We ran HSE06 (relaxed in HSE06) on interstitial hydrogen in low-density amorphous InGaZnO4 (4.75 g/cm³) (168-atom model no. 5, E_F = E_CBM, chemical potential from ½H2) (remark: a learned potential made the glass; not checked against measurements) and found that its formation energy at the most stable site in charge state +1 is -0.81 eV, its defect formation energy at the lowest-energy site (q = -1, only the hydride counted for q = -1) is -0.01 eV and its minimum E_form over sites (q = -1, hydroxyl next to 2 trapped electrons) is -0.26 eV.